Calculated properties

C₂H₅Li₂NO₆S (Pna2₁, orthorhombic) / r²SCAN+rVV10 / exfoliation energy: 43.8 meV/Å² / exfoliation energy: 48 meV/atom / exfoliation energy without relaxing the layer: 78.1 meV/Å² / layer ionisation energy: 5.76 eV
C8H7CuO2S (Pc) / r²SCAN+rVV10 / exfoliation energy: 14.6 meV/Å² / exfoliation energy: 8 meV/atom / layer ionisation energy: 4.38 eV / layer electron affinity: 3.04 eV / layer thickness between outermost nuclei: 17.92 Å
NbS₆Ti₂ (C2/m, monoclinic) / r²SCAN+rVV10 / exfoliation energy: 19.7 meV/Å² / exfoliation energy: 66 meV/atom / exfoliation energy from a better stacking: 22.5 meV/Å² / layer states at Fermi level: 0.34 per eV per atom / layer work function: 5.66 eV
HfS₆Te₂ (C2/m, monoclinic) / r²SCAN+rVV10 / exfoliation energy: 16.3 meV/Å² / exfoliation energy: 67 meV/atom / exfoliation energy from a better stacking: 17.2 meV/Å²
niobium ditelluride (NbTe₂) (P6̄m2, hexagonal) / r²SCAN+rVV10 / exfoliation energy: 22.3 meV/Å² / exfoliation energy: 89 meV/atom / layer ionisation energy: 5.19 eV
In₂Se₅ (C2/c, monoclinic) / r²SCAN+rVV10 / exfoliation energy: 20.7 meV/Å² / exfoliation energy: 94 meV/atom / layer ionisation energy: 5.58 eV / layer electron affinity: 3.66 eV
TaOBr2 (C2/m) / r²SCAN+rVV10 / exfoliation energy: 15.1 meV/Å² / exfoliation energy: 50 meV/atom / layer ionisation energy: 5.68 eV
AlSe2 (C2/m) / r²SCAN+rVV10 / exfoliation energy: 16.2 meV/Å² / exfoliation energy: 69 meV/atom / layer ionisation energy: 5.55 eV / layer electron affinity: 4.16 eV
ordered ZrSe₀.₅S₁.₅ (Pmn2₁, orthorhombic) / r²SCAN+rVV10 / exfoliation energy: 16.8 meV/Å² / exfoliation energy: 67 meV/atom / layer step in vacuum level: 0.03 eV / layer thickness between outermost nuclei: 3.05 Å
germanium telluride (GeTe) (Pnma, orthorhombic) / r²SCAN+rVV10 / exfoliation energy: 24.5 meV/Å² / exfoliation energy: 117 meV/atom / layer ionisation energy: 4.26 eV
Mn₂Se₃Te (Pm, monoclinic) / r²SCAN+rVV10 / exfoliation energy: 22.7 meV/Å² / exfoliation energy: 88 meV/atom / layer states at Fermi level: 0.33 per eV per atom / layer step in vacuum level: 0.44 eV / layer net moment: 6.04 μB per formula unit
AtOY (P4/nmm, tetragonal) / r²SCAN+rVV10 / exfoliation energy: 17.0 meV/Å² / exfoliation energy: 45 meV/atom / layer ionisation energy: 5.81 eV
ordered Tl₂Se₀.₅S₀.₅ (C2/m, monoclinic) / r²SCAN+rVV10 / exfoliation energy: 19.7 meV/Å² / exfoliation energy: 106 meV/atom / exfoliation energy without relaxing the layer: 24.0 meV/Å²
PtS₄Ti (P2/m, monoclinic) / r²SCAN+rVV10 / exfoliation energy: 20.8 meV/Å² / exfoliation energy: 71 meV/atom / layer ionisation energy: 6.22 eV
C₄H₅CdN₂O₄P (P2₁/c, monoclinic) / r²SCAN+rVV10 / exfoliation energy: 16.2 meV/Å² / exfoliation energy: 14 meV/atom / layer ionisation energy: 6.09 eV / layer electron affinity: 2.89 eV / layer thickness between outermost nuclei: 13.47 Å
Ta2Mo2O11 (R-3m) / r²SCAN+rVV10 / exfoliation energy: 31.6 meV/Å² / exfoliation energy: 58 meV/atom / layer ionisation energy: 8.98 eV / layer electron affinity: 5.75 eV